Calculated properties

compound  system  method  remark  minimum energy thermochemically required for the reaction at 0 K [eV]
the gas-phase dissociative electron attachment e⁻ + TeMe(NHMe) → Te(NHMe)⁻ + CH3  -  r2SCAN-D4//ωB97X-D3(BJ)  not checked against measurements  0.41
dissociative electron attachment to gas-phase SbFCl$_{2}$ yielding Cl⁻ and SbFCl  -  ωB97M-V//ωB97X-D3(BJ)  not checked against measurements  -0.12
gas-phase DEA pathway from Si$_{2}$H$_{5}$Cl to the fragment anion SiH$_{3}$⁻ and its neutral counterpart SiH$_{2}$Cl  parent molecule: chlorodisilane  r2SCAN-D4//ωB97X-D3(BJ)  not checked against measurements  1.73
gas-phase ion-pair process e⁻ + W(NH$_{2}$)$_{2}$ → W(NH$_{2}$)⁺ + NH$_{2}$⁻ + e⁻  -  r2SCAN-D4//ωB97X-D3(BJ)  not checked against measurements; a ground state's spin is unsure  10.15
formation of the SiH$_{2}$(OCH$_{2}$CF$_{3}$)⁺/H⁻ ion pair (cation rearranged) in electron collisions with free SiH$_{3}$(OCH$_{2}$CF$_{3}$) molecules  -  ωB97M-V//ωB97X-D3(BJ)  not checked against measurements  9.56
gas-phase dissociative electron attachment e⁻ + SiMeI → SiMe⁻ + I  -  B2GP-PLYP-D3(BJ)//ωB97X-D3(BJ)  not checked against measurements  2.32
the gas-phase dissociative ionization e⁻ + TiF4(C2H4) → TiF3(C2H4) + F⁺ + 2 e⁻  -  r2SCAN-D4//ωB97X-D3(BJ)  not checked against measurements  22.87
gas-phase dissociative electron attachment e⁻ + Si(vinyl)F3 → SiF3⁻ + C2H3  -  PBE0-D3(BJ)//ωB97X-D3(BJ)  not checked against measurements  2.17
gas-phase dissociative electron attachment e⁻ + CF2=CFCH=CH2 → CH2CHCCF2⁻ + F  parent molecule: 1,1,2-trifluoro-1,3-butadiene  CCSD(T)//ωB97X-D3(BJ)  not checked against measurements  3.08
gas-phase dissociative electron attachment e⁻ + WCl5(OMe2) → WCl4(OMe2) + Cl⁻  -  r2SCAN-D4//ωB97X-D3(BJ)  not checked against measurements  -0.60
dissociative electron attachment to gas-phase SeO$_{2}$(OH) yielding SeO(OH)⁻ + O  -  ωB97M-V//ωB97X-D3(BJ)  not checked against measurements  1.01
dissociative electron capture by gaseous AlCl3(OH2) to form the AlCl3⁻ anion and neutral H2O  -  PBE0-D3(BJ)//ωB97X-D3(BJ)  not checked against measurements  -0.34
gas-phase dissociative ionization e⁻ + Se(OH)(OMe) → Se(OMe)⁺ + OH + 2 e⁻  -  r2SCAN-D4//ωB97X-D3(BJ)  not checked against measurements  11.43
I⁻ formation from gaseous ZnHI by electron-induced ion-pair dissociation, leaving ZnH⁺  -  r2SCAN-D4//ωB97X-D3(BJ)  not checked against measurements  8.50
gas-phase dissociative ionization e⁻ + CuCp → Cu⁺ + Cp + 2 e⁻  -  ωB97M-V//ωB97X-D3(BJ)  not checked against measurements  10.08
dissociative electron attachment to gas-phase WCl$_{3}$Br$_{2}$ yielding Br⁻ and WCl$_{3}$Br  -  ωB97M-V//ωB97X-D3(BJ)  not checked against measurements  -1.34
dissociative ionization of gas-phase WH$_{5}$ by electron impact to give WH$_{4}$⁺ + H + 2e⁻  -  PBE0-D3(BJ)//ωB97X-D3(BJ)  not checked against measurements  11.21
gas-phase ion-pair formation e⁻ + YCl2(SMe) → YCl2⁺ + SMe⁻ + e⁻  -  r2SCAN-D4//ωB97X-D3(BJ)  not checked against measurements  8.52
the gas-phase dissociative ionization e⁻ + Ir(EtCp)(CO)2 → Ir(EtCp)(CO)⁺ + CO + 2 e⁻  -  B2GP-PLYP-D3(BJ)//ωB97X-D3(BJ)  not checked against measurements  9.87
F⁻ formation from gaseous CrOF by electron-induced ion-pair dissociation, leaving CrO⁺  -  ωB97M-V//ωB97X-D3(BJ)  not checked against measurements  10.27
gas-phase dissociative ionization e⁻ + SrMe2 → SrMe + CH3⁺ + 2 e⁻  -  CCSD(T)//ωB97X-D3(BJ)  not checked against measurements  11.77
gas-phase DEA pathway from GeF$_{2}$(NH$_{2}$) to the fragment anion NH$_{2}$⁻ and its neutral counterpart GeF$_{2}$  -  PBE0-D3(BJ)//ωB97X-D3(BJ)  not checked against measurements  0.87
gas-phase dissociative electron attachment e⁻ + Zn(OH)(dmap) → Zn(OH)⁻ + dmap  dmap: 1-dimethylamino-2-propoxo  PBE0-D3(BJ)//ωB97X-D3(BJ)  not checked against measurements  2.50
gas-phase ion-pair formation e⁻ + NiH(acac) → NiH⁺ + acac⁻ + e⁻  acac: acetylacetonato  ωB97M-V//ωB97X-D3(BJ)  not checked against measurements  9.32
the gas-phase ion-pair formation e⁻ + EtPO3H2 → PO(OH)2⁻ + C2H5⁺ + e⁻  parent molecule: ethylphosphonic acid  r2SCAN-D4//ωB97X-D3(BJ)  not checked against measurements  9.66
formation of the TeO$_{2}$Br⁺/Br⁻ ion pair (cation rearranged) in electron collisions with free TeO$_{2}$Br$_{2}$ molecules  -  B2GP-PLYP-D3(BJ)//ωB97X-D3(BJ)  not checked against measurements  8.00
gas-phase dissociative ionization e⁻ + tBu-amd → CH3CNC(CH3)3 + NtBu⁺ (rearranged) + 2 e⁻  parent molecule: the neutral radical of the N,N'-di-tert-butylacetamidinato ligand  PBE0-D3(BJ)//ωB97X-D3(BJ)  not checked against measurements  9.03
gas-phase dissociative ionization e⁻ + B(vinyl)3 → B(vinyl)2 + C2H3⁺ + 2 e⁻  -  ωB97M-V//ωB97X-D3(BJ)  not checked against measurements  13.05
gas-phase dissociative electron attachment e⁻ + TiCl2(OEt) → TiCl2 + OEt⁻  -  PBE0-D3(BJ)//ωB97X-D3(BJ)  not checked against measurements  2.93
gas-phase ion-pair formation e⁻ + HfCl3(StBu) → HfCl2(StBu)⁺ (rearranged) + Cl⁻ + e⁻  -  B2GP-PLYP-D3(BJ)//ωB97X-D3(BJ)  not checked against measurements  8.15
gas-phase dissociative electron attachment e⁻ + Si(CH2Ph)F3 → SiF3⁻ + CH2Ph  -  r2SCAN-D4//ωB97X-D3(BJ)  not checked against measurements  1.25
gas-phase dissociative electron attachment e⁻ + AsH2(OMe) → AsH2 + OCH3⁻  -  ωB97M-V//ωB97X-D3(BJ)  not checked against measurements  1.31